Calculated properties

r²SCAN ΔSCF on r²SCAN+rVV10 geometries predicts that a surface Hf atom (bonded to 4 O, and to 3 F of the adsorbate; 0.8 Å below the adsorbate-free surface's top heavy atom) beside reacted MoF6 (split into F4Mo (on Hf and O) and 2 × F (on Hf)) on bare monoclinic-phase HfO2 (001) substrate (coverage 0.95 per nm²) (remark: its lab check passed, but had no case like this; the surface is metastable, as it has a lower form; other products may be lower; less sure for a transition metal in a compound) has a Hf 4f7/2 chemical shift referenced to the substrate's own Hf 4f7/2 line of 0.30 eV, an initial-state contribution to the substrate-referenced hafnium 4f7/2 binding-energy shift of 0.01 eV and a Hf 4f7/2 core-level shift from the substrate line (final-state part only) of 0.29 eV.